Computed values

Sr3Ca3PbS8 (space group R-3m) / PBEsol (remark: without LO-TO splitting) / ω_max(Γ): 262 cm⁻¹